DFT results

Crystal & Method & Remark & Result & experiment \\
\hline
Nb$_{3}$Te$_{4}$ (10-10) (P6$_{3}$/m)/Si (100) (Fd-3m) & r2SCAN+rVV10 & - & shortest distance across the interface 2.51 Å; interfacial dipole energy -1.42 eV & - \\
largely disordered LuOs/a-HfO$_{2}$ interface, interfacial oxygen 4.5 nm⁻² & DFT-r2SCAN & a learned potential made the glass & workfunction of the detached gate metal 3.659 eV & - \\
HfGe$_{2}$ (001) (Cmcm)/OsAl$_{2}$ (101) (I4/mmm) & r2SCAN+rVV10 & - & shortest distance across the interface 2.51 Å; interfacial dipole energy -0.06 eV & - \\
largely disordered ScTc/a-ZrO$_{2}$ interface, interfacial oxygen 7 nm⁻² & DFT-r2SCAN & a learned potential made the glass; this method failed its lab check & effective workfunction Φ$_{eff}$ 3.427 eV & - \\
PdSb/a-ZrO$_{2}$ interface & r2SCAN with HSE06 band edges & a learned potential made the glass; doubtful & φ$_{Bp}$ 3.08 eV & - \\
GaAs (100) contacted by Zr$_{2}$Ni & DFT-r2SCAN & - & interface energy per unit area -0.06 J/m^2 & - \\
Cu$_{2}$ZnGeTe$_{4}$ (100) (I-4)/VFeSb (110) (F-43m) & r2SCAN+rVV10 & - & work of separation 1.84 J/m^2; shortest distance across the interface 2.32 Å; interfacial dipole energy 0.44 eV & - \\
Al$_{0.4375}$Ga$_{0.5625}$N/GaN heterojunction (substrate: Al$_{0.4375}$Ga$_{0.5625}$N(0001)) & HSE06 + SOC & - & CBO (GaN − Al$_{0.4375}$Ga$_{0.5625}$N) -0.500 eV; calculated band gap of Al$_{0.4375}$Ga$_{0.5625}$N 4.179 eV; calculated band gap of GaN 3.282 eV & - \\
BeTe (001) contacted by ZrRh$_{3}$ & DFT-r2SCAN & - & interface energy per unit area 0.50 J/m^2 & - \\
Pd on ZnS(110) & r2SCAN with HSE06 band edges & this method failed a lab check: a barrier's change between two contacts on one III–V crystal; this method failed a lab check: a barrier's change between two nitrides or other such compounds on Si or Ge & φ$_{Bn}$ 1.62 eV; φ$_{Bp}$ 1.74 eV & Pd on ZnS: Schottky barrier for electrons 1.87 eV (300 K, n-type) \\
TaAs (103) (I4$_{1}$md)/InF$_{3}$ (10-14) (R-3c) & r2SCAN+rVV10 & - & shortest distance across the interface 1.92 Å; interfacial dipole energy -0.86 eV & - \\
BP (001) contacted by PdTe & r2SCAN with HSE06 band edges & this method failed its lab check & φ$_{Bn}$ 1.39 eV; φ$_{Bp}$ 0.56 eV & - \\
AgMg (110)/Ta$_{2}$C (01−12) & r2SCAN+rVV10 & - & work of separation 2.55 J/m^2; W$_{adh}$ (upper limit 2 × metal surface energy) 2.18 J/m^2; θ$_{c}$ 0 deg; equilibrium interface separation d$_{eq}$ 1.97 Å & - \\
Si (100) contacted by Lu$_{5}$Si$_{3}$, with segregated N & DFT-r2SCAN & - & interface energy per unit area 0.47 J/m^2 & - \\
Co$_{2}$Si (001) (Pnma)/As$_{2}$Se$_{3}$ (010) (P2$_{1}$/c) & r2SCAN+rVV10 & - & shortest distance across the interface 2.16 Å; interfacial dipole energy -0.18 eV & - \\
AlInN$_{2}$ (010) (Pmc2$_{1}$) [wurtzite (10-10)]/LaBO$_{3}$ (101) (Pnma) & r2SCAN+rVV10 & - & work of separation 1.22 J/m^2; shortest distance across the interface 2.22 Å; interfacial dipole energy 0.72 eV & - \\
6H-SiC (0001) contacted by Pt$_{2}$Ga$_{3}$ & r2SCAN with HSE06 band edges & this method failed its lab check & φ$_{Bn}$ 1.43 eV; φ$_{Bp}$ 1.48 eV & - \\
CdTe (110) (F-43m) with a MgAl$_{2}$Se$_{4}$ (0001) (R-3m) overlayer & r2SCAN+rVV10 with HSE06 band edges & - & VBO (MgAl$_{2}$Se$_{4}$ − CdTe) 0.04 eV; CBO (MgAl$_{2}$Se$_{4}$ − CdTe) 0.70 eV & - \\
VRh on β-Ga2O3(100) & DFT-r2SCAN & - & interface energy per unit area 0.90 J/m^2 & - \\
NdZn (100) (Pm-3m)/Pb$_{2}$ZrTiO$_{6}$ (110) (I4mm) [perovskite (100)] & r2SCAN+rVV10 & this method failed a lab check: work of separation & work of separation 2.30 J/m^2 & - \\
Rb$_{2}$PtS$_{2}$ (001) (Immm)/Ca$_{2}$Ge (001) (Pnma) & r2SCAN+rVV10 & - & work of separation 0.46 J/m^2; shortest distance across the interface 2.76 Å; interfacial dipole energy -2.07 eV & - \\
La$_{2}$Zr$_{2}$O$_{7}$ (110) (Fd-3m)/AgInTe$_{2}$ (110) (I-42d) & r2SCAN+rVV10 & - & work of separation 0.41 J/m^2; shortest distance across the interface 2.08 Å; interfacial dipole energy -1.11 eV & - \\
InAs (110) (F-43m) with a CdS (110) (F-43m) overlayer, fit 2 & r2SCAN+rVV10 with HSE06 band edges & this method missed its lab check & VBO (CdS − InAs) -1.43 eV; CBO (CdS − InAs) 0.39 eV & - \\
P4/nmm LaCuOSe(101) on P63mc GaN(10-10) & r2SCAN+rVV10 & - & work of separation 0.99 J/m^2; shortest distance across the interface 1.87 Å; interfacial dipole energy -1.54 eV & - \\
Ga$_{2}$AsP (001) (P-4m2) [zincblende (100)] with a TlSe (110) (I4/mcm) overlayer & r2SCAN+rVV10 with HSE06 band edges & - & VBO (TlSe − Ga$_{2}$AsP) -0.41 eV; CBO (TlSe − Ga$_{2}$AsP) -1.65 eV & - \\
GaN/In0.0625Al0.6875Ga0.25N on GaN(0001) & HSE06 + SOC & - & CBO (In$_{0.0625}$Al$_{0.6875}$Ga$_{0.25}$N − GaN) 0.610 eV; calculated band gap of GaN 3.223 eV; calculated band gap of In$_{0.0625}$Al$_{0.6875}$Ga$_{0.25}$N 4.213 eV & - \\
diamond (100) contacted by TiPt$_{3}$ & DFT-r2SCAN & - & interface energy per unit area 4.09 J/m^2 & - \\
P42/mnm GeO2(100) on P21/m ZrS3(001) & r2SCAN+rVV10 & - & work of separation 0.25 J/m^2; shortest distance across the interface 3.06 Å; interfacial dipole energy 0.11 eV & - \\
In$_{0.1875}$Al$_{0.0625}$Ga$_{0.75}$As/InP heterojunction (substrate: InP(110)) & HSE06 + SOC & - & CBO (InP − In$_{0.1875}$Al$_{0.0625}$Ga$_{0.75}$As) 0.283 eV; VBO (In$_{0.1875}$Al$_{0.0625}$Ga$_{0.75}$As − InP) 0.493 eV; calculated band gap of In$_{0.1875}$Al$_{0.0625}$Ga$_{0.75}$As 0.608 eV; calculated band gap of InP 1.384 eV & - \\
vertical PtSeS/WS$_{2}$ heterostructure of monolayers & r2SCAN+rVV10 & - & binding energy E$_{b}$ 16.19 meV/Å²; interface spacing 3.395 Å; interface dipole potential step 0.071 eV & - \\
NbBO$_{4}$ (110) (I4$_{1}$/amd)/MgPdF$_{6}$ (11-20) (R-3) & r2SCAN+rVV10 & - & work of separation 0.89 J/m^2; shortest distance across the interface 1.87 Å; interfacial dipole energy -0.17 eV & - \\
SrCaGe (001) (Pnma) with a PtCoO$_{2}$ (0001) (R-3m) overlayer & r2SCAN+rVV10 with HSE06 band edges & this method failed a lab check: a barrier's change between two metals on one substrate & φ$_{Bn}$ 0.77 eV; φ$_{Bp}$ 0.09 eV & - \\